Calculated properties

crystal  symmetry  case  functional  remark  result  observed
InGa3AlP5  Imm2  -  PET-MAD-S 1.6 (machine-learned potential)  -  bulk modulus 76 GPa  -
rutile stannic oxide  P42/mnm, tetragonal  Se-on-Sn substitution, 1 in every 8 substituted  DFT-r2SCAN  -  substitution energy 5.0 eV  -
CaCuS2ScTe  Cmcm, orthorhombic  neutral Te-on-Cu antisite, 36 atoms per supercell, pure elements as reference  GAM  doubtful: it includes the strain energy of another functional's geometry  defect formation energy 3.3 eV  -
B6Ni12Sr  R-3m, rhombohedral  -  DFT-r2SCAN  -  lattice constant a 9.517 Å; lattice constant c 7.368 Å  a = 9.59, c = 7.455 Å
Ge2NbSb2V  P4mm, tetragonal  -  DFT-PBEsol  -  density of states within about 0.4 eV of the Fermi level 0.346 states/eV per atom  -
NiSiTa  P-62m, hexagonal  neutral vacant Ta site, 27 atoms per supercell, pure elements as reference  DFT-PBEsol  -  defect formation energy 1.5 eV  -
Hf6MnZr2  P-62m, hexagonal  neutral vacant Hf site (14-fold site), 27-atom supercell  TM  -  density of states within about 0.4 eV of the Fermi level 1.210 states/eV per atom  -
PbRhSc3SiY3  P-6, hexagonal  -  DFT-HSE06  -  calculated band gap 0.0 eV  -
ZrSn3S4Se4  Cm  In substituting for Sn (next to 2 S and 4 Se), 1 in 6  DFT-PBEsol  -  calculated gap between filled and empty levels 0.000 eV  -
MoRhTi3  Cmcm, orthorhombic  -  r2SCAN+SOC  -  density of states within about 0.2 eV of the Fermi level 0.956 states/eV per atom  -
GeSc4Se3  I4/mmm, tetragonal  -  HSEsol  -  density of states within about 0.4 eV of the Fermi level 0.333 states/eV per atom  -
GeHf2O8Si  I-4m2, tetragonal  -  DFT-PBEsol  -  mean electron mass 0.55 electron masses  -
ThFe2Ge2  I4/mmm  neutral Th vacancy, 25-atom cell  DFT-HSE06  -  density of states within about 0.4 eV of the Fermi level 0.469 states/eV per atom  -
Al2NiTi  P4/mmm, tetragonal  (110)-oriented surface, 8.0 Å thick film  DFT-r2SCAN  -  density of states within about 0.2 eV of the Fermi level 0.674 states/eV per atom  -
CaIrLa2  R-3m, rhombohedral  (11-20)-oriented surface, 4.1 Å thick film  HSE12+SOC  doubtful: it includes the strain energy of another functional's geometry  surface energy 0.8 J/m²  -
AgAu2Nb  -  slab cut parallel to the (110) plane, about 8 Å thick, with copper in place of the outermost silver  DFT-PBEsol  doubtful  density of states within about 0.2 eV of the Fermi level 0.829 states/eV per atom  -